Relaxed structures from a DFT study of Te on Sb's site at the Sb core of the 30° Shockley partial in AlSb (F-43m)

They can include metastable forms and reference structures, such as a clean host or a free molecule. Learned potentials proposed many of the starting structures, and made any amorphous part.

The defect in the dipole's cell (Al288Sb287Te, charge -2, net moment 1 μB), relaxed in r2SCAN:
576
Lattice="23.3494 -21.4254 1.0394 22.1577 21.4254 -0.9375 0 0 17.4789" pbc="T T T"
Sb 13.614 10.244 -0.403
Al 16.154 11.127 -0.264
Al 31.305 11.171 -0.324
Sb 18.726 6.677 -0.216
Sb 26.316 6.677 -0.179
Al 21.255 7.561 -0.178
Al 28.83 7.571 -0.236
Sb 21.234 10.238 -0.19
Sb 28.801 10.244 -0.238
Al 23.76 11.129 -0.182
Sb 16.183 13.81 -0.233
Al 18.723 14.695 -0.153
Al 26.293 14.703 -0.174
Al 26.387 4.003 -0.121
Sb 23.77 13.805 -0.141
Sb 18.788 17.371 -0.058
Sb 26.332 17.377 -0.086
Al 16.442 0.439 0.033
Al 21.327 18.279 -0.027
Sb 13.944 -0.48 0.061
Al 29.27 -3.119 0.249
Al 14.102 -3.144 0.273
Sb 31.914 -7.564 0.419
Sb 34.465 -3.91 0.414
Al 11.644 -6.69 0.496
Al 34.446 -6.616 0.521
Sb 11.601 -4.019 0.471
Sb 9.138 -7.597 0.652
Al 6.696 -3.148 0.781
Al 37.026 -3.066 0.912
Sb 6.865 -0.469 0.964
Al 4.377 0.458 1.045
Sb 44.862 -0.466 1.191
Al 42.376 0.448 1.246
Sb 4.628 3.132 1.325
Sb 37.191 -0.406 1.371
Al 7.199 3.996 1.402
Sb 7.246 6.682 1.502
Al 37.579 4.079 1.619
Sb 37.623 6.74 1.658
Al 9.797 7.54 1.69
Sb 12.399 3.05 1.818
Sb 35.071 3.261 1.81
Al 32.589 7.631 1.805
Sb 32.571 10.29 1.833
Al 12.346 11.168 1.757
Al 14.943 3.97 1.946
Sb 14.9 6.659 1.863
Sb 30.097 6.685 1.939
Sb 17.428 10.236 1.933
Al 30.159 4.009 2.003
Sb 22.53 6.674 2.014
Al 17.436 7.554 1.955
Al 25.051 7.563 2.006
Sb 25.021 10.237 1.999
Al 19.962 11.126 1.992
Al 27.541 11.13 1.958
Sb 19.983 13.804 2.033
Sb 27.535 13.8 2
Sb 32.74 -0.453 2.117
Sb 20.078 3.113 2.057
Sb 27.654 3.11 2.067
Al 22.598 3.999 2.074
Al 22.514 14.7 2.054
Sb 22.57 17.377 2.147
Al 25.1 18.288 2.122
Sb 17.737 -0.453 2.224
Sb 25.305 -0.459 2.213
Al 12.726 0.417 2.246
Al 20.237 0.442 2.205
Al 27.813 0.437 2.177
Sb 20.396 -18.297 2.4
Al 22.92 -17.393 2.366
Sb 22.994 -14.716 2.445
Al 22.993 -6.689 2.444
Sb 22.932 -4.016 2.366
Al 17.868 -3.125 2.377
Al 25.452 -3.13 2.375
Al 17.976 -13.804 2.505
Al 25.523 -13.825 2.459
Sb 17.981 -11.135 2.529
Sb 25.549 -11.147 2.483
Al 28.084 -10.266 2.534
Al 20.498 -10.249 2.481
Sb 20.474 -7.576 2.458
Sb 28.075 -7.586 2.499
Al 15.421 -6.701 2.526
Sb 15.37 -4.033 2.455
Sb 30.565 -4.013 2.477
Al 33.09 -3.078 2.53
Al 12.933 -10.26 2.647
Al 30.608 -6.692 2.579
Al 35.052 0.721 2.618
Sb 33.169 -11.184 2.685
Sb 12.912 -7.595 2.657
Sb 35.717 -7.558 2.739
Al 10.4 -3.251 2.74
Al 7.892 -6.732 2.865
Al 38.266 -6.703 2.981
Sb 7.885 -4.068 2.953
Sb 38.324 -4.023 3.073
Te 10.452 -0.634 3.141
Al 40.888 -3.146 3.176
Sb 3.104 -0.453 3.217
Al 8.051 0.452 3.185
Al 0.606 0.453 3.292
Sb 41.139 -0.476 3.412
Al 38.646 0.397 3.512
Sb 8.48 3.088 3.601
Sb 38.801 3.097 3.753
Sb 11.068 6.611 3.909
Al 36.365 7.628 3.854
Al 11.07 3.902 3.952
Al 33.869 4.186 4.005
Sb 33.829 6.825 3.997
Al 13.604 7.543 4.025
Sb 13.612 10.243 3.967
Al 31.312 11.146 4.044
Al 28.834 7.572 4.13
Sb 28.8 10.242 4.132
Al 16.151 11.132 4.107
Sb 16.176 13.818 4.139
Sb 16.264 3.104 4.165
Sb 31.427 3.11 4.175
Al 18.789 4 4.223
Al 26.385 3.999 4.246
Sb 18.727 6.676 4.154
Sb 26.32 6.673 4.189
Al 21.256 7.561 4.192
Sb 21.234 10.237 4.179
Al 23.76 11.129 4.188
Sb 23.769 13.804 4.229
Al 18.718 14.699 4.221
Al 26.292 14.702 4.202
Al 31.521 0.413 4.326
Sb 23.874 3.108 4.269
Sb 18.778 17.376 4.323
Sb 26.331 17.376 4.288
Al 21.319 18.282 4.347
Sb 21.525 -0.453 4.396
Sb 29.023 -0.461 4.406
Al 16.488 0.437 4.406
Al 24.03 0.436 4.384
Sb 24.169 -18.293 4.542
Al 21.654 -3.124 4.537
Sb 14.004 -0.477 4.453
Al 19.145 -17.401 4.602
Al 26.713 -17.397 4.557
Sb 26.786 -14.716 4.643
Al 21.736 -13.825 4.637
Sb 24.263 -7.582 4.638
Al 19.205 -6.688 4.64
Sb 19.145 -4.016 4.564
Sb 26.734 -4.026 4.583
Al 14.112 -3.151 4.645
Al 29.257 -3.124 4.626
Sb 19.216 -14.721 4.674
Al 29.331 -13.838 4.719
Sb 29.363 -11.151 4.732
Sb 21.755 -11.148 4.664
Al 24.28 -10.258 4.665
Al 16.719 -10.248 4.721
Sb 16.694 -7.581 4.702
Al 26.791 -6.701 4.669
Sb 14.207 -11.139 4.811
Al 31.904 -10.261 4.847
Sb 31.917 -7.563 4.789
Sb 34.481 -3.909 4.779
Al 11.669 -6.759 4.883
Al 34.451 -6.616 4.888
Sb 11.643 -4.106 4.909
Sb 9.145 -7.618 5.028
Al 6.692 -3.139 5.184
Al 35.107 0.722 5.233
Al 37.063 -3.101 5.261
Sb 6.84 -0.461 5.373
Al 4.358 0.459 5.422
Sb 44.836 -0.46 5.564
Al 42.334 0.446 5.641
Sb 37.416 -0.474 5.721
Sb 4.624 3.131 5.7
Al 7.195 3.987 5.791
Sb 7.247 6.675 5.871
Al 37.603 4.083 5.952
Sb 37.629 6.743 6.014
Sb 35.113 3.237 6.134
Al 9.798 7.533 6.067
Al 12.343 11.167 6.127
Sb 12.411 3.035 6.188
Sb 14.903 6.659 6.234
Al 32.582 7.636 6.211
Sb 32.57 10.291 6.222
Al 14.941 3.97 6.316
Al 30.148 4.011 6.341
Sb 30.09 6.686 6.31
Al 17.438 7.556 6.324
Sb 17.429 10.237 6.3
Al 27.537 11.122 6.329
Sb 20.083 3.114 6.426
Sb 27.646 3.109 6.436
Al 22.601 3.999 6.444
Sb 22.531 6.673 6.382
Al 25.051 7.56 6.373
Sb 25.018 10.232 6.368
Al 19.963 11.124 6.361
Sb 19.984 13.8 6.4
Sb 27.529 13.79 6.373
Al 22.513 14.698 6.423
Sb 32.955 -0.392 6.472
Sb 22.569 17.373 6.513
Al 25.096 18.286 6.496
Sb 17.776 -0.458 6.592
Sb 25.275 -0.463 6.596
Al 12.651 0.378 6.611
Al 20.266 0.443 6.57
Al 27.772 0.436 6.574
Al 22.914 -17.395 6.739
Sb 22.927 -4.018 6.737
Al 17.88 -3.129 6.745
Al 25.445 -3.133 6.746
Sb 20.386 -18.298 6.773
Sb 22.991 -14.716 6.816
Al 25.523 -13.824 6.829
Sb 20.472 -7.576 6.828
Al 22.99 -6.69 6.814
Sb 15.384 -4.037 6.826
Sb 30.589 -3.991 6.842
Al 17.98 -13.802 6.87
Sb 17.981 -11.133 6.897
Sb 25.551 -11.144 6.853
Al 28.087 -10.261 6.907
Al 20.497 -10.247 6.851
Sb 28.084 -7.578 6.87
Al 15.432 -6.706 6.895
Al 30.619 -6.676 6.947
Al 33.121 -3.042 6.888
Al 12.947 -10.302 7.02
Sb 12.943 -7.653 7.03
Sb 33.168 -11.19 7.056
Sb 35.712 -7.558 7.111
Al 10.404 -3.237 7.14
Al 7.884 -6.74 7.236
Sb 7.891 -4.086 7.333
Al 38.259 -6.7 7.361
Sb 38.305 -4.017 7.468
Al 40.865 -3.135 7.554
Sb 10.453 -0.652 7.628
Sb 3.09 -0.457 7.585
Al 8.068 0.428 7.609
Al 0.606 0.456 7.648
Sb 41.048 -0.456 7.817
Al 38.546 0.478 7.962
Sb 8.471 3.08 7.983
Sb 38.781 3.153 8.136
Al 36.371 7.598 8.226
Al 11.067 3.883 8.316
Al 33.865 4.058 8.349
Sb 11.071 6.598 8.281
Sb 13.612 10.241 8.336
Sb 33.854 6.727 8.356
Al 13.602 7.541 8.392
Al 31.3 11.158 8.417
Sb 16.271 3.101 8.531
Sb 31.389 3.133 8.534
Sb 18.73 6.679 8.522
Al 28.829 7.563 8.504
Sb 21.234 10.238 8.549
Sb 28.797 10.233 8.503
Al 16.152 11.125 8.475
Sb 16.181 13.808 8.505
Al 31.602 0.471 8.615
Sb 23.876 3.107 8.641
Al 18.79 4.002 8.591
Al 26.387 4.001 8.618
Sb 26.314 6.673 8.56
Al 21.257 7.563 8.561
Al 23.759 11.129 8.558
Sb 23.766 13.804 8.6
Al 18.721 14.695 8.586
Al 26.288 14.704 8.572
Sb 29.094 -0.452 8.743
Sb 18.784 17.371 8.68
Sb 26.33 17.377 8.659
Al 21.321 18.279 8.711
Sb 14.049 -0.476 8.787
Sb 21.518 -0.455 8.778
Al 16.519 0.432 8.765
Al 24.017 0.435 8.768
Sb 24.171 -18.291 8.911
Al 26.714 -17.394 8.932
Sb 19.145 -4.02 8.939
Al 21.652 -3.126 8.911
Al 19.144 -17.392 8.977
Sb 19.212 -14.714 9.046
Sb 26.787 -14.715 9.012
Al 21.734 -13.821 9.008
Sb 21.754 -11.143 9.034
Al 24.28 -10.255 9.034
Sb 24.265 -7.578 9.007
Al 19.204 -6.691 9.014
Al 26.794 -6.694 9.037
Sb 26.74 -4.017 8.951
Al 14.113 -3.15 9.009
Al 29.268 -3.119 8.989
Al 29.335 -13.85 9.094
Sb 29.364 -11.16 9.103
Al 16.716 -10.258 9.093
Sb 16.694 -7.589 9.077
Sb 14.209 -11.168 9.192
Al 31.902 -10.263 9.217
Sb 31.913 -7.564 9.159
Al 11.689 -6.823 9.24
Sb 11.681 -4.198 9.245
Sb 34.465 -3.91 9.154
Al 34.445 -6.616 9.261
Sb 9.143 -7.615 9.399
Al 6.686 -3.115 9.547
Al 37.026 -3.065 9.651
Sb 6.778 -0.439 9.784
Al 4.309 0.459 9.806
Sb 44.854 -0.465 9.916
Al 42.371 0.449 9.977
Sb 37.195 -0.405 10.109
Sb 4.618 3.129 10.074
Al 7.202 3.965 10.177
Sb 7.248 6.66 10.251
Al 37.579 4.081 10.362
Sb 37.621 6.742 10.405
Al 9.797 7.529 10.434
Al 32.587 7.623 10.546
Al 12.344 11.166 10.496
Sb 12.43 3.037 10.559
Sb 35.071 3.261 10.551
Sb 14.908 6.666 10.6
Sb 32.572 10.279 10.573
Al 14.95 3.979 10.68
Al 30.157 4.005 10.744
Sb 30.095 6.68 10.68
Al 17.441 7.56 10.693
Al 25.05 7.561 10.746
Sb 17.429 10.24 10.672
Sb 25.018 10.233 10.738
Al 19.963 11.127 10.732
Al 27.536 11.124 10.696
Sb 27.531 13.791 10.738
Sb 20.081 3.114 10.796
Sb 27.652 3.108 10.808
Al 22.598 4 10.813
Sb 22.53 6.673 10.753
Sb 19.979 13.804 10.773
Al 22.508 14.699 10.793
Sb 10.346 -0.677 10.877
Sb 32.741 -0.453 10.857
Al 27.81 0.435 10.92
Sb 22.558 17.374 10.886
Al 25.084 18.285 10.862
Sb 17.77 -0.456 10.973
Sb 25.301 -0.459 10.959
Al 12.746 0.381 10.956
Al 20.258 0.444 10.952
Sb 20.393 -18.296 11.139
Al 22.916 -17.391 11.106
Sb 22.929 -4.015 11.109
Al 17.877 -3.128 11.118
Al 25.449 -3.13 11.116
Sb 22.991 -14.714 11.183
Al 17.975 -13.804 11.247
Al 25.522 -13.823 11.198
Sb 25.548 -11.145 11.222
Al 20.495 -10.247 11.223
Sb 20.472 -7.575 11.202
Sb 28.075 -7.587 11.238
Al 22.991 -6.689 11.185
Sb 15.382 -4.035 11.194
Sb 30.565 -4.013 11.216
Sb 17.979 -11.134 11.273
Al 28.084 -10.267 11.274
Al 15.429 -6.704 11.266
Al 30.607 -6.692 11.318
Al 33.09 -3.077 11.269
Sb 33.168 -11.192 11.424
Al 12.949 -10.308 11.398
Sb 12.945 -7.661 11.414
Al 10.42 -3.249 11.416
Al 35.055 0.721 11.358
Sb 35.716 -7.559 11.478
Al 7.883 -6.728 11.603
Al 38.265 -6.703 11.72
Sb 7.898 -4.074 11.691
Sb 38.323 -4.023 11.812
Al 40.887 -3.146 11.915
Sb 3.038 -0.457 11.964
Al 8.192 0.361 12.012
Al 0.562 0.457 12.034
Sb 41.143 -0.476 12.151
Al 38.649 0.396 12.252
Sb 8.504 3.041 12.36
Sb 38.8 3.097 12.495
Sb 11.076 6.603 12.647
Al 36.366 7.628 12.609
Al 11.078 3.889 12.682
Al 33.869 4.185 12.747
Sb 33.83 6.824 12.739
Sb 13.613 10.245 12.706
Al 13.606 7.546 12.759
Al 16.152 11.134 12.846
Al 31.311 11.146 12.78
Sb 16.268 3.107 12.9
Sb 31.427 3.11 12.916
Sb 18.729 6.678 12.892
Sb 26.319 6.672 12.929
Al 21.256 7.562 12.931
Al 28.833 7.571 12.87
Sb 21.234 10.237 12.918
Sb 28.8 10.24 12.87
Al 23.759 11.128 12.927
Sb 16.176 13.82 12.879
Al 26.287 14.703 12.935
Sb 23.872 3.108 13.01
Al 18.789 4.002 12.961
Al 26.383 3.998 12.986
Sb 23.767 13.803 12.967
Al 18.717 14.699 12.962
Sb 26.329 17.375 13.019
Sb 29.023 -0.461 13.147
Al 16.48 0.437 13.129
Al 24.026 0.436 13.133
Al 31.522 0.413 13.067
Sb 18.776 17.376 13.064
Al 21.316 18.282 13.088
Sb 14.004 -0.472 13.182
Sb 21.52 -0.452 13.153
Sb 24.16 -18.291 13.282
Al 19.144 -17.401 13.342
Al 26.705 -17.391 13.298
Sb 19.143 -4.014 13.314
Sb 26.733 -4.025 13.323
Al 21.652 -3.123 13.282
Sb 19.216 -14.721 13.414
Sb 26.783 -14.712 13.382
Al 21.735 -13.825 13.377
Sb 21.754 -11.147 13.404
Al 24.279 -10.258 13.404
Sb 24.262 -7.582 13.378
Al 19.203 -6.685 13.387
Al 26.791 -6.7 13.408
Al 14.105 -3.143 13.37
Al 29.257 -3.124 13.366
Al 29.332 -13.845 13.46
Sb 29.363 -11.155 13.472
Al 16.718 -10.245 13.467
Sb 16.692 -7.577 13.451
Sb 31.917 -7.564 13.527
Sb 34.481 -3.91 13.519
Sb 14.208 -11.141 13.58
Al 31.904 -10.263 13.585
Al 11.674 -6.764 13.593
Al 34.451 -6.617 13.628
Sb 11.649 -4.123 13.599
Sb 9.148 -7.622 13.757
Al 6.684 -3.123 13.907
Al 37.064 -3.101 14.001
Al 35.11 0.72 13.973
Sb 6.764 -0.45 14.135
Al 4.304 0.464 14.148
Sb 44.826 -0.46 14.32
Al 42.328 0.445 14.389
Sb 4.621 3.131 14.433
Sb 37.42 -0.475 14.461
Al 7.206 3.968 14.519
Sb 7.248 6.662 14.61
Al 37.604 4.082 14.696
Sb 37.631 6.742 14.764
Al 9.797 7.531 14.797
Sb 12.432 3.049 14.928
Sb 35.114 3.236 14.874
Al 12.343 11.166 14.866
Sb 10.275 -0.603 15.041
Al 14.949 3.987 15.049
Sb 14.909 6.672 14.97
Sb 30.091 6.69 15.05
Al 32.583 7.641 14.952
Sb 17.432 10.241 15.039
Sb 32.569 10.298 14.962
Al 30.149 4.014 15.081
Sb 22.53 6.672 15.123
Al 17.442 7.562 15.062
Al 25.05 7.561 15.113
Sb 25.019 10.233 15.107
Al 19.966 11.126 15.101
Al 27.538 11.126 15.065
Sb 19.986 13.803 15.14
Sb 27.532 13.795 15.104
Sb 32.958 -0.392 15.211
Sb 20.078 3.114 15.167
Sb 27.646 3.11 15.177
Al 22.597 3.998 15.185
Al 22.515 14.7 15.161
Al 25.099 18.287 15.226
Sb 17.733 -0.451 15.345
Sb 25.277 -0.463 15.339
Al 12.66 0.385 15.326
Al 20.236 0.442 15.321
Al 27.773 0.437 15.315
Sb 22.572 17.375 15.252
Sb 20.383 -18.299 15.514
Al 22.91 -17.394 15.479
Sb 22.926 -4.017 15.48
Al 17.867 -3.122 15.49
Al 25.445 -3.132 15.487
Sb 22.99 -14.716 15.555
Al 17.981 -13.801 15.612
Al 25.522 -13.823 15.568
Sb 17.982 -11.132 15.64
Sb 25.551 -11.143 15.592
Al 28.087 -10.259 15.643
Al 20.498 -10.247 15.593
Sb 20.472 -7.576 15.571
Sb 28.085 -7.577 15.607
Al 15.42 -6.693 15.639
Al 22.99 -6.69 15.556
Sb 15.368 -4.025 15.564
Sb 30.59 -3.991 15.58
Al 33.121 -3.043 15.627
Al 30.62 -6.676 15.685
Al 10.379 -3.118 15.747
Sb 33.168 -11.191 15.794
Al 12.935 -10.262 15.776
Sb 12.916 -7.601 15.788
Sb 35.712 -7.559 15.851
Al 7.887 -6.731 15.958
Sb 7.904 -4.078 16.043
Al 38.259 -6.7 16.101
Sb 38.305 -4.017 16.209
Al 40.866 -3.136 16.297
Sb 3.091 -0.456 16.338
Al 8.209 0.403 16.292
Al 0.607 0.454 16.403
Sb 41.049 -0.458 16.566
Al 38.547 0.474 16.706
Sb 8.485 3.07 16.719
Sb 38.783 3.149 16.877
Al 11.061 3.901 17.031
Sb 11.073 6.611 17.018
Al 36.367 7.611 16.968
Al 33.866 4.061 17.089
Sb 33.854 6.731 17.096
Al 13.606 7.545 17.129
Sb 16.26 3.108 17.271
Sb 31.39 3.135 17.274
Al 18.786 3.999 17.333
Al 31.604 0.472 17.354
Sb 23.875 3.109 17.381
Sb 21.509 -0.454 17.518
Sb 29.097 -0.451 17.481
Al 24.012 0.436 17.508
Sb 24.171 -18.291 17.649
Al 19.144 -17.394 17.718
Al 26.713 -17.393 17.661
Al 21.735 -13.822 17.748
Sb 24.268 -7.579 17.746
Sb 19.139 -4.017 17.679
Sb 26.743 -4.018 17.689
Al 21.648 -3.126 17.651
Sb 19.215 -14.715 17.785
Sb 26.787 -14.714 17.752
Al 29.334 -13.843 17.821
Sb 29.363 -11.154 17.839
Sb 21.758 -11.145 17.773
Al 16.714 -10.252 17.833
Al 24.282 -10.255 17.773
Sb 16.688 -7.583 17.815
Al 19.2 -6.689 17.754
Al 26.796 -6.694 17.776
Sb 14.202 -11.149 17.936
Al 31.902 -10.261 17.953
